Simulation summary

When SrZn [Cmcm] is calculated with r²SCAN, the cohesive energy is 1.84 eV/atom, the states at Fermi level is 0.56 per eV per atom and the unenhanced Sommerfeld coefficient is 2.62 mJ/(mol K²).
When Ag2 C1 La4 [No. 12] is calculated with r²SCAN, the cohesive energy is 4.39 eV/atom, the states at Fermi level is 0.68 per eV per atom, the unenhanced Sommerfeld coefficient is 11.27 mJ/(mol K²) and the density is 6.69 g/cm³.
When BaSr3Ca3 [R-3] is calculated with r²SCAN, the cohesive energy is 1.96 eV/atom, the states at Fermi level is 0.44 per eV per atom, the unenhanced Sommerfeld coefficient is 7.28 mJ/(mol K²) and the density is 2.36 g/cm³.
We ran r²SCAN on Eu1 O4 Rb1 Ti1 [No. 129] and found that its cohesive energy is 5.69 eV/atom and its density is 5.78 g/cm³.
When K2AmO3 [C2/m] is calculated with r²SCAN, the cohesive energy is 4.42 eV/atom and the density is 5.98 g/cm³.
We ran r²SCAN+rVV10 on Ce3 Rb3 Se8 U1 [No. 166] and found that its cohesive energy is 4.78 eV/atom and its density is 4.95 g/cm³.
We ran r²SCAN+rVV10 on As1 Sr2 [No. 139] and found that its cohesive energy is 3.40 eV/atom.
We ran r²SCAN+rVV10 on K3 O1 [No. 148] and found that its cohesive energy is 2.30 eV/atom and its density is 1.40 g/cm³.
When Cu2 La1 O2 Pu1 Se2 [No. 99] is calculated with r²SCAN, the cohesive energy is 5.31 eV/atom and the density is 8.23 g/cm³.
We ran r²SCAN+rVV10 on Ba2 Cu1 Ga1 [No. 8] and found that its cohesive energy is 3.15 eV/atom, its states at Fermi level is 0.60 per eV per atom, its unenhanced Sommerfeld coefficient is 5.68 mJ/(mol K²) and its density is 4.54 g/cm³.
When PuNI [P4/nmm] is calculated with r²SCAN+rVV10, the cohesive energy is 4.89 eV/atom and the density is 8.98 g/cm³.
We ran r²SCAN on O9 Pu3 Tl1 [No. 65] and found that its cohesive energy is 5.33 eV/atom and its density is 7.97 g/cm³.
When PuNCl [R-3m] is calculated with r²SCAN+rVV10, the cohesive energy is 5.24 eV/atom and the density is 8.22 g/cm³.
When Cs3 S7 U2 [No. 12] is calculated with r²SCAN+rVV10, the cohesive energy is 4.56 eV/atom and the density is 5.11 g/cm³.
When Li4Pu3TiS8 [C2/m] is calculated with r²SCAN, the cohesive energy is 4.58 eV/atom and the density is 5.46 g/cm³.
We ran r²SCAN on Ag1 Ba5 In2 [No. 140] and found that its cohesive energy is 2.57 eV/atom, its states at Fermi level is 0.93 per eV per atom, its unenhanced Sommerfeld coefficient is 17.44 mJ/(mol K²) and its density is 4.74 g/cm³.